At the HSE06 hybrid DFT level, the (010) surface of SrMn2F6 (C2/m) (4.1 Å film) (remark: not the ground state) shows a mean nearest-neighbour (NN) spacing of 2.061 Å, a separation of the film's two opposite outermost atomic planes of 3.010 Å and a minimum nearest-neighbour distance of 1.965 Å. According to DFT (PBEsol), a (010) slab of BiSb₃Te₆ (P2₁/m) (4.3 Å thin film) has an ionization potential (IP) of 4.99 eV. According to PET-OMAD-S (machine-learned potential), Li3Ag8 (C2/m) has a bulk modulus of 77 GPa. According to DFT (PBEsol), a neutral Au vacancy (4-fold site) in Au₃La₂RhZn₄ (P4̄m2) (30-atom simulation cell, with respect to the elemental phases) has an E_form of 1.35 eV.